Relaxed structures from a DFT study of SiH2Cl2 adsorbed on Co/Si-terminated CoSi(100) precovered with 13.7 Si per nm²

They can include metastable forms and reference structures, such as a clean host or a free molecule. Learned potentials proposed many of the starting structures, and made any amorphous part.

A slab (Cl2Co48H2Si65), relaxed in rev-vdW-DF2 with the first 48 atoms held:
117
Lattice="12.4992 0 0 -3.1248 9.3744 0 0 0 27.5" pbc="T T F"
Co 0 2.219 6
Co 6.25 2.219 6
Co 3.125 5.344 6
Co 9.374 5.344 6
Co 0 8.469 6
Co 6.25 8.469 6
Si 0.983 0 6.055
Si 7.232 0 6.055
Si 4.107 3.125 6.055
Si 10.357 3.125 6.055
Si 0.983 6.25 6.055
Si 7.232 6.25 6.055
Si 4.687 0.58 6.874
Si 10.937 0.58 6.874
Co 2.468 1.562 6.929
Co 8.718 1.562 6.929
Si 1.562 3.704 6.874
Si 7.812 3.704 6.874
Co -0.657 4.687 6.929
Co 5.593 4.687 6.929
Si -1.562 6.829 6.874
Si 4.687 6.829 6.874
Co 2.468 7.812 6.929
Co 8.718 7.812 6.929
Co 4.687 2.468 8.21
Co 10.937 2.468 8.21
Co 1.562 5.593 8.21
Co 7.812 5.593 8.21
Co -1.562 8.718 8.21
Co 4.687 8.718 8.21
Si 0.58 1.562 8.264
Si 6.829 1.562 8.264
Si 3.704 4.687 8.264
Si 9.954 4.687 8.264
Si 0.58 7.812 8.264
Si 6.829 7.812 8.264
Co 5.344 0 9.138
Co 11.594 0 9.138
Si 3.125 0.983 9.084
Si 9.374 0.983 9.084
Co 2.219 3.125 9.138
Co 8.469 3.125 9.138
Si 0 4.107 9.084
Si 6.25 4.107 9.084
Co -0.906 6.25 9.138
Co 5.344 6.25 9.138
Si 3.125 7.232 9.084
Si 9.374 7.232 9.084
Co 0.012 2.222 10.406
Co 6.267 2.22 10.406
Co 3.124 5.335 10.438
Co 9.372 5.335 10.434
Co -0.005 8.461 10.432
Co 6.243 8.455 10.428
Si 0.986 0.014 10.505
Si 7.237 0.011 10.505
Si 4.12 3.126 10.472
Si 10.363 3.135 10.481
Si 0.98 6.243 10.487
Si 7.231 6.239 10.478
Si 4.696 0.583 11.263
Si 10.938 0.589 11.259
Si 1.558 3.69 11.297
Si 7.808 3.68 11.304
Co -0.65 4.706 11.349
Si 4.681 6.845 11.297
Si -1.572 6.856 11.294
Co 2.491 7.807 11.312
Co 8.738 7.797 11.305
Co 2.449 1.575 11.362
Co 8.695 1.572 11.371
Co 5.607 4.697 11.353
Co 4.722 2.45 12.582
Co 10.964 2.466 12.588
Si 3.737 4.614 12.689
Co 1.523 5.502 12.655
Co 7.805 5.493 12.659
Si 0.61 7.762 12.736
Si 6.844 7.756 12.716
Co 4.72 8.742 12.723
Co -1.529 8.774 12.726
Si 0.595 1.609 12.84
Si 9.993 4.641 12.752
Si 6.854 1.586 12.859
Co 8.471 9.271 13.41
Si 3.24 0.92 13.453
Si 9.485 0.923 13.453
Co -0.962 6.297 13.499
Si 9.331 7.14 13.454
Si 3.083 7.18 13.463
Co 2.22 9.279 13.454
Si 6.187 4.036 13.59
Si -0.029 4.067 13.589
Co 5.288 6.285 13.552
Co 2.267 3.085 13.69
Co 8.478 3.108 13.722
Si 2.719 5.23 14.833
Si 8.384 5.227 14.918
Si -0.859 7.925 15.129
Si 0.462 0.118 15.181
Si 5.423 7.912 15.151
Si 3.546 9.369 15.274
Si 7.388 9.306 15.5
Si 9.731 2.204 15.616
Si 3.463 2.259 15.614
Si -1.857 5.788 15.633
Si 1.12 9.312 15.563
Si 7.429 2.217 15.691
Si 1.156 2.369 15.689
Si -0.865 3.629 15.813
Si 6.151 5.706 15.763
Si 5.466 3.503 15.92
H 8.478 7.165 17.499
Si 8.473 7.851 18.816
Cl -2.493 9.228 18.851
Cl 6.666 8.809 19.059
H 8.662 6.926 19.959

A slab (Cl2Co48H2Si65), relaxed in rev-vdW-DF2 with the first 48 atoms held:
117
Lattice="12.4992 0 0 -3.1248 9.3744 0 0 0 27.5" pbc="T T F"
Co 0 2.219 6
Co 6.25 2.219 6
Co 3.125 5.344 6
Co 9.374 5.344 6
Co 0 8.469 6
Co 6.25 8.469 6
Si 0.983 0 6.055
Si 7.232 0 6.055
Si 4.107 3.125 6.055
Si 10.357 3.125 6.055
Si 0.983 6.25 6.055
Si 7.232 6.25 6.055
Si 4.687 0.58 6.874
Si 10.937 0.58 6.874
Co 2.468 1.562 6.929
Co 8.718 1.562 6.929
Si 1.562 3.704 6.874
Si 7.812 3.704 6.874
Co -0.657 4.687 6.929
Co 5.593 4.687 6.929
Si -1.562 6.829 6.874
Si 4.687 6.829 6.874
Co 2.468 7.812 6.929
Co 8.718 7.812 6.929
Co 4.687 2.468 8.21
Co 10.937 2.468 8.21
Co 1.562 5.593 8.21
Co 7.812 5.593 8.21
Co -1.562 8.718 8.21
Co 4.687 8.718 8.21
Si 0.58 1.562 8.264
Si 6.829 1.562 8.264
Si 3.704 4.687 8.264
Si 9.954 4.687 8.264
Si 0.58 7.812 8.264
Si 6.829 7.812 8.264
Co 5.344 0 9.138
Co 11.594 0 9.138
Si 3.125 0.983 9.084
Si 9.374 0.983 9.084
Co 2.219 3.125 9.138
Co 8.469 3.125 9.138
Si 0 4.107 9.084
Si 6.25 4.107 9.084
Co -0.906 6.25 9.138
Co 5.344 6.25 9.138
Si 3.125 7.232 9.084
Si 9.374 7.232 9.084
Co 0.012 2.222 10.406
Co 6.267 2.22 10.406
Co 3.123 5.334 10.437
Co 9.372 5.336 10.434
Co -0.006 8.46 10.431
Co 6.243 8.455 10.429
Si 0.985 0.014 10.505
Si 7.237 0.012 10.505
Si 4.12 3.124 10.47
Si 10.363 3.135 10.481
Si 0.98 6.242 10.487
Si 7.232 6.24 10.478
Si 4.694 0.584 11.261
Si 10.939 0.588 11.262
Si 1.556 3.689 11.298
Si 7.81 3.68 11.304
Co -0.65 4.705 11.349
Co 5.61 4.697 11.35
Si 4.681 6.846 11.297
Si -1.573 6.856 11.294
Co 2.491 7.807 11.31
Co 8.737 7.8 11.309
Co 2.447 1.575 11.361
Co 8.696 1.572 11.373
Co 4.721 2.45 12.582
Co 10.963 2.466 12.587
Si 3.738 4.608 12.671
Co 1.525 5.502 12.656
Co 7.804 5.494 12.661
Si 0.609 7.762 12.732
Si 6.843 7.757 12.718
Co 4.72 8.745 12.728
Co -1.532 8.772 12.726
Si 0.593 1.607 12.846
Si 9.993 4.642 12.753
Si 6.854 1.588 12.857
Co 2.217 9.284 13.448
Co 8.469 9.27 13.422
Si 3.236 0.921 13.452
Si 9.488 0.923 13.46
Co -0.964 6.298 13.499
Co 5.285 6.283 13.549
Si 9.329 7.14 13.456
Si 3.078 7.186 13.461
Si 6.186 4.037 13.59
Si -0.028 4.069 13.59
Co 2.268 3.082 13.688
Co 8.476 3.111 13.723
Si 2.776 5.223 14.813
Si 8.377 5.23 14.923
Si -0.865 7.936 15.116
Si 5.423 7.912 15.145
Si 0.447 0.12 15.204
Si 6.677 0 15.256
Si 7.387 9.303 15.525
Si 9.728 2.208 15.617
Si 3.455 2.254 15.621
Si -1.863 5.796 15.633
Si 1.118 9.315 15.557
Si 7.426 2.222 15.692
Si 1.15 2.375 15.688
Si -0.87 3.638 15.814
Si 6.141 5.704 15.764
Si 5.456 3.502 15.919
H 0.971 6.358 17.069
H 3.305 7.034 17.63
Si 2.031 6.444 18.105
Cl 2.41 4.537 18.797
Cl 1.304 7.604 19.646

A slab (Cl2Co48H2Si65), relaxed in rev-vdW-DF2 with the first 48 atoms held:
117
Lattice="12.4992 0 0 -3.1248 9.3744 0 0 0 27.5" pbc="T T F"
Co 0 2.219 6
Co 6.25 2.219 6
Co 3.125 5.344 6
Co 9.374 5.344 6
Co 0 8.469 6
Co 6.25 8.469 6
Si 0.983 0 6.055
Si 7.232 0 6.055
Si 4.107 3.125 6.055
Si 10.357 3.125 6.055
Si 0.983 6.25 6.055
Si 7.232 6.25 6.055
Si 4.687 0.58 6.874
Si 10.937 0.58 6.874
Co 2.468 1.562 6.929
Co 8.718 1.562 6.929
Si 1.562 3.704 6.874
Si 7.812 3.704 6.874
Co -0.657 4.687 6.929
Co 5.593 4.687 6.929
Si -1.562 6.829 6.874
Si 4.687 6.829 6.874
Co 2.468 7.812 6.929
Co 8.718 7.812 6.929
Co 4.687 2.468 8.21
Co 10.937 2.468 8.21
Co 1.562 5.593 8.21
Co 7.812 5.593 8.21
Co -1.562 8.718 8.21
Co 4.687 8.718 8.21
Si 0.58 1.562 8.264
Si 6.829 1.562 8.264
Si 3.704 4.687 8.264
Si 9.954 4.687 8.264
Si 0.58 7.812 8.264
Si 6.829 7.812 8.264
Co 5.344 0 9.138
Co 11.594 0 9.138
Si 3.125 0.983 9.084
Si 9.374 0.983 9.084
Co 2.219 3.125 9.138
Co 8.469 3.125 9.138
Si 0 4.107 9.084
Si 6.25 4.107 9.084
Co -0.906 6.25 9.138
Co 5.344 6.25 9.138
Si 3.125 7.232 9.084
Si 9.374 7.232 9.084
Co 0.012 2.222 10.406
Co 6.268 2.22 10.405
Co 3.123 5.334 10.436
Co 9.372 5.336 10.435
Co -0.006 8.46 10.431
Co 6.243 8.455 10.429
Si 0.985 0.014 10.504
Si 7.237 0.011 10.505
Si 4.12 3.124 10.469
Si 10.363 3.135 10.481
Si 0.979 6.242 10.488
Si 7.232 6.24 10.479
Si 4.694 0.583 11.261
Si 10.939 0.588 11.263
Si 1.555 3.69 11.298
Si 7.81 3.68 11.305
Co -0.651 4.705 11.35
Co 5.611 4.696 11.349
Si 4.681 6.845 11.298
Si -1.573 6.856 11.294
Co 2.491 7.807 11.31
Co 8.736 7.8 11.309
Co 2.447 1.575 11.361
Co 8.695 1.571 11.374
Co 4.722 2.451 12.579
Co 10.963 2.465 12.586
Si 3.737 4.608 12.67
Co 1.525 5.503 12.656
Co 7.803 5.493 12.662
Si 0.609 7.762 12.732
Si 6.843 7.757 12.72
Co 4.72 8.742 12.726
Co -1.532 8.772 12.726
Si 0.592 1.607 12.845
Si 9.992 4.641 12.754
Si 6.854 1.587 12.859
Si 3.236 0.922 13.45
Co 2.217 9.285 13.447
Co 8.469 9.27 13.426
Si 9.488 0.922 13.46
Co -0.965 6.298 13.499
Si 9.329 7.14 13.456
Si 3.076 7.188 13.463
Si 6.185 4.035 13.59
Si -0.026 4.067 13.59
Co 5.285 6.282 13.55
Co 2.268 3.08 13.688
Co 8.476 3.108 13.724
Si 2.798 5.228 14.818
Si 8.378 5.226 14.922
Si -0.869 7.945 15.11
Si 5.417 7.91 15.149
Si 0.441 0.126 15.214
Si 3.54 9.366 15.27
Si 7.383 9.302 15.527
Si 9.725 2.205 15.619
Si 3.459 2.262 15.618
Si -1.869 5.803 15.634
Si 1.113 9.319 15.554
Si 7.423 2.215 15.692
Si 1.151 2.384 15.691
Si -0.877 3.64 15.809
Si 6.145 5.703 15.762
Si 5.461 3.503 15.926
H 1.035 6.325 16.866
Si 1.245 6.459 18.329
Cl 3.227 6.909 18.653
Cl 0.054 7.994 19.019
H 0.91 5.225 19.08

A slab (Cl2Co48H2Si65), relaxed in rev-vdW-DF2 with the first 48 atoms held:
117
Lattice="12.4992 0 0 -3.1248 9.3744 0 0 0 27.5" pbc="T T F"
Co 0 2.219 6
Co 6.25 2.219 6
Co 3.125 5.344 6
Co 9.374 5.344 6
Co 0 8.469 6
Co 6.25 8.469 6
Si 0.983 0 6.055
Si 7.232 0 6.055
Si 4.107 3.125 6.055
Si 10.357 3.125 6.055
Si 0.983 6.25 6.055
Si 7.232 6.25 6.055
Si 4.687 0.58 6.874
Si 10.937 0.58 6.874
Co 2.468 1.562 6.929
Co 8.718 1.562 6.929
Si 1.562 3.704 6.874
Si 7.812 3.704 6.874
Co -0.657 4.687 6.929
Co 5.593 4.687 6.929
Si -1.562 6.829 6.874
Si 4.687 6.829 6.874
Co 2.468 7.812 6.929
Co 8.718 7.812 6.929
Co 4.687 2.468 8.21
Co 10.937 2.468 8.21
Co 1.562 5.593 8.21
Co 7.812 5.593 8.21
Co -1.562 8.718 8.21
Co 4.687 8.718 8.21
Si 0.58 1.562 8.264
Si 6.829 1.562 8.264
Si 3.704 4.687 8.264
Si 9.954 4.687 8.264
Si 0.58 7.812 8.264
Si 6.829 7.812 8.264
Co 5.344 0 9.138
Co 11.594 0 9.138
Si 3.125 0.983 9.084
Si 9.374 0.983 9.084
Co 2.219 3.125 9.138
Co 8.469 3.125 9.138
Si 0 4.107 9.084
Si 6.25 4.107 9.084
Co -0.906 6.25 9.138
Co 5.344 6.25 9.138
Si 3.125 7.232 9.084
Si 9.374 7.232 9.084
Co 0.012 2.221 10.406
Co 6.267 2.22 10.406
Co 3.123 5.334 10.438
Co 9.372 5.336 10.434
Co -0.005 8.461 10.432
Co 6.243 8.455 10.428
Si 0.986 0.014 10.506
Si 7.237 0.012 10.505
Si 4.12 3.125 10.472
Si 10.363 3.135 10.481
Si 0.98 6.243 10.486
Si 7.231 6.24 10.477
Si 4.695 0.584 11.262
Si 10.939 0.588 11.262
Si 1.556 3.689 11.297
Si 7.809 3.679 11.304
Co -0.651 4.705 11.347
Si 4.681 6.846 11.296
Si -1.572 6.856 11.294
Co 2.491 7.808 11.311
Co 8.738 7.799 11.308
Co 2.448 1.575 11.362
Co 8.695 1.571 11.374
Co 5.608 4.697 11.351
Co 4.722 2.451 12.584
Co 10.962 2.464 12.586
Si 3.737 4.613 12.684
Co 1.522 5.502 12.655
Co 7.804 5.494 12.658
Si 0.61 7.762 12.733
Si 6.845 7.757 12.715
Co 4.722 8.744 12.724
Co -1.53 8.774 12.73
Si 0.592 1.608 12.843
Si 9.993 4.641 12.751
Si 6.855 1.587 12.86
Co 8.471 9.269 13.423
Si 3.239 0.919 13.451
Si 9.489 0.921 13.461
Co -0.963 6.297 13.497
Co 5.286 6.287 13.547
Si 9.331 7.138 13.455
Si 3.082 7.183 13.462
Co 2.219 9.281 13.45
Si 6.186 4.039 13.588
Si -0.03 4.066 13.586
Co 2.265 3.084 13.688
Co 8.477 3.109 13.722
Si 2.716 5.225 14.819
Si 8.376 5.227 14.918
Si -0.86 7.927 15.124
Si 5.423 7.92 15.135
Si 0.458 0.121 15.198
Si 3.543 9.371 15.272
Si 7.391 9.302 15.525
Si 9.729 2.204 15.618
Si 3.461 2.256 15.61
Si -1.87 5.794 15.628
Si 1.119 9.309 15.56
Si 7.427 2.218 15.689
Si 1.153 2.378 15.693
Si -0.872 3.639 15.807
Si 6.146 5.708 15.757
Si 5.463 3.502 15.913
H 3.613 6.878 17.602
H 3.107 4.495 18.116
Cl 0.843 6.297 18.239
Si 2.864 5.92 18.449
Cl 3.409 6.228 20.41

A slab (Cl2Co48H2Si65), relaxed in rev-vdW-DF2 with the first 48 atoms held:
117
Lattice="12.4992 0 0 -3.1248 9.3744 0 0 0 27.5" pbc="T T F"
Co 0 2.219 6
Co 6.25 2.219 6
Co 3.125 5.344 6
Co 9.374 5.344 6
Co 0 8.469 6
Co 6.25 8.469 6
Si 0.983 0 6.055
Si 7.232 0 6.055
Si 4.107 3.125 6.055
Si 10.357 3.125 6.055
Si 0.983 6.25 6.055
Si 7.232 6.25 6.055
Si 4.687 0.58 6.874
Si 10.937 0.58 6.874
Co 2.468 1.562 6.929
Co 8.718 1.562 6.929
Si 1.562 3.704 6.874
Si 7.812 3.704 6.874
Co -0.657 4.687 6.929
Co 5.593 4.687 6.929
Si -1.562 6.829 6.874
Si 4.687 6.829 6.874
Co 2.468 7.812 6.929
Co 8.718 7.812 6.929
Co 4.687 2.468 8.21
Co 10.937 2.468 8.21
Co 1.562 5.593 8.21
Co 7.812 5.593 8.21
Co -1.562 8.718 8.21
Co 4.687 8.718 8.21
Si 0.58 1.562 8.264
Si 6.829 1.562 8.264
Si 3.704 4.687 8.264
Si 9.954 4.687 8.264
Si 0.58 7.812 8.264
Si 6.829 7.812 8.264
Co 5.344 0 9.138
Co 11.594 0 9.138
Si 3.125 0.983 9.084
Si 9.374 0.983 9.084
Co 2.219 3.125 9.138
Co 8.469 3.125 9.138
Si 0 4.107 9.084
Si 6.25 4.107 9.084
Co -0.906 6.25 9.138
Co 5.344 6.25 9.138
Si 3.125 7.232 9.084
Si 9.374 7.232 9.084
Co 0.012 2.222 10.406
Co 6.267 2.22 10.406
Co 3.123 5.334 10.437
Co 9.372 5.336 10.434
Co -0.006 8.46 10.431
Co 6.243 8.455 10.429
Si 0.985 0.014 10.505
Si 7.237 0.011 10.505
Si 4.12 3.124 10.469
Si 10.363 3.135 10.482
Si 0.979 6.242 10.488
Si 7.232 6.24 10.478
Si 4.694 0.584 11.261
Si 10.939 0.589 11.262
Si 1.555 3.689 11.298
Si 7.81 3.68 11.304
Co -0.65 4.705 11.349
Co 5.61 4.697 11.349
Si 4.681 6.846 11.297
Si -1.573 6.856 11.294
Co 2.491 7.807 11.31
Co 8.737 7.8 11.308
Co 2.447 1.575 11.361
Co 8.695 1.572 11.373
Co 4.721 2.45 12.581
Co 10.963 2.466 12.587
Si 3.738 4.608 12.67
Co 1.525 5.503 12.656
Co 7.804 5.494 12.661
Si 0.608 7.762 12.732
Si 6.843 7.757 12.718
Co 4.719 8.745 12.728
Co -1.532 8.773 12.726
Si 0.593 1.607 12.846
Si 9.993 4.642 12.753
Si 6.854 1.588 12.857
Co 2.216 9.284 13.448
Co 8.468 9.269 13.422
Si 3.236 0.921 13.452
Si 9.488 0.923 13.46
Co -0.965 6.298 13.499
Co 5.285 6.283 13.549
Si 9.329 7.14 13.456
Si 3.078 7.187 13.461
Si 6.186 4.037 13.59
Si -0.028 4.069 13.59
Co 2.268 3.082 13.688
Co 8.476 3.111 13.723
Si 2.784 5.224 14.813
Si 8.376 5.229 14.923
Si -0.866 7.937 15.115
Si 5.423 7.911 15.146
Si 0.446 0.121 15.204
Si 6.677 -0.001 15.257
Si 7.386 9.303 15.525
Si 9.728 2.207 15.616
Si 3.455 2.254 15.622
Si -1.864 5.796 15.633
Si 1.117 9.315 15.557
Si 7.425 2.221 15.691
Si 1.15 2.376 15.688
Si -0.871 3.637 15.813
Si 6.14 5.703 15.764
Si 5.456 3.501 15.92
H 0.946 6.34 17.023
H 3.257 7.035 17.653
Si 1.972 6.439 18.091
Cl 2.339 4.537 18.804
Cl 1.187 7.601 19.601
